Simulation summary

At the DFT (PBE) level, In substituting for Mg in MgZnO2 (space group P-4m2) (under +2% of biaxial strain in the (001) plane, 12.5% In) shows an a-axis lattice constant of 3.350 angstrom, a c-axis lattice parameter of 4.516 angstrom, an avg. dopant–NN distance (4 neighbors) of 2.132 angstrom and an atomic volume change ΔΩ/Ω_0 of 2.488 %. At the LDA (VWN) level, an atomically thin sheet of SnBiSbTe4 (space group R3m, rhombohedral) (1-layer) shows a theoretical band gap of 0.65 eV. According to DFT (PBE), a neutral Si vacancy (site 2 of 2) in Pd6GeSi2 (space group P3) (27-atom cell) has a mean outward relaxation of the nearest neighbours around the defect of -0.044 angstrom and a max. displacement of host atoms of 0.199 angstrom. According to PBE+D3(BJ), a sheet of InTe (space group P63/mmc) (2 layers) has an average nearest-neighbor distance ⟨d_NN⟩ of 2.816 angstrom, a thickness excluding van der Waals radii of 14.37 angstrom and an average interlayer spacing of 8.783 angstrom.